Calculated properties

- tetragonal RbAuO [I4/mmm, No. 139]: DFT-r2SCAN crystal density 6.86 g cm⁻³, ΔE vs. competing phases -78 meV/atom, cohesion energy 3.27 eV/atom
- trigonal CsNi$_2$CoO$_6$ [P$\bar{3}$1m, No. 162]: r2SCAN+U crystal density 4.71 g cm⁻³, ΔE vs. competing phases -39 meV/atom
- Si(NH2)2 [Cmc21]: r2SCAN+rVV10 crystal density 1.59 g cm⁻³, ΔE vs. competing phases 204 meV/atom, cohesion energy 3.78 eV/atom
- orthorhombic potassium trichlorostannate (KSnCl$_3$) [P2$_1$2$_1$2$_1$, No. 19]: r2SCAN+rVV10 crystal density 3.09 g cm⁻³, ΔE vs. competing phases -3 meV/atom, cohesion energy 3.34 eV/atom
- rhombohedral Bi$_2$PtSe$_2$ [R$\bar{3}$m, No. 166]: r2SCAN+D3 crystal density 10.21 g cm⁻³, ΔE vs. competing phases 248 meV/atom, DOS at the Fermi level 0.27 per eV per atom
- orthorhombic Ac$_2$RuZn [Amm2, No. 38]: DFT-PBEsol crystal density 9.65 g cm⁻³, DOS at the Fermi level 1.00 per eV per atom
- CsTaO2F2 [P-62m]: r2SCAN+rVV10 crystal density 6.06 g cm⁻³, ΔE vs. competing phases -24 meV/atom, cohesion energy 6.07 eV/atom
- S phase (MgCuAl$_2$): DFT-r2SCAN crystal density 3.63 g cm⁻³, ΔE vs. competing phases -27 meV/atom, cohesion energy 3.39 eV/atom, DOS at the Fermi level 0.27 per eV per atom
- orthorhombic NaSn [Cmcm, No. 63]: DFT-r2SCAN crystal density 4.24 g cm⁻³, ΔE vs. competing phases 50 meV/atom, cohesion energy 2.38 eV/atom, DOS at the Fermi level 0.25 per eV per atom
- AgTl2 [I4/mcm]: DFT-r2SCAN crystal density 11.30 g cm⁻³, ΔE vs. competing phases 58 meV/atom, cohesion energy 2.29 eV/atom, DOS at the Fermi level 0.40 per eV per atom
- Mn3Pt [P-4m2]: DFT-r2SCAN crystal density 10.25 g cm⁻³, cohesion energy 4.31 eV/atom, DOS at the Fermi level 0.59 per eV per atom
- TlAuS [Pmma]: r2SCAN+rVV10 crystal density 9.29 g cm⁻³, ΔE vs. competing phases 22 meV/atom, cohesion energy 3.37 eV/atom
- zinc-blende InP [F-43m]: DFT-r2SCAN crystal density 4.70 g cm⁻³, ΔE vs. competing phases -279 meV/atom, cohesion energy 3.27 eV/atom [experiment: density 4787 kg/m³ (cubic -43m), cohesive energy 3.48 eV per atom]
- tetragonal KBa$_4$Bi$_3$O [I4/mcm, No. 140]: r2SCAN+rVV10 crystal density 6.06 g cm⁻³, ΔE vs. competing phases -35 meV/atom, cohesion energy 3.75 eV/atom
- tetragonal MgRh$_4$Al$_3$ [I4/mmm, No. 139]: DFT-r2SCAN crystal density 7.94 g cm⁻³, ΔE vs. competing phases -4 meV/atom, DOS at the Fermi level 0.17 per eV per atom
- monoclinic PdPtAs$_4$ [P2$_1$/c, No. 14]: r2SCAN+rVV10 crystal density 9.26 g cm⁻³, ΔE vs. competing phases 1 meV/atom, cohesion energy 4.28 eV/atom, DOS at the Fermi level 0.03 per eV per atom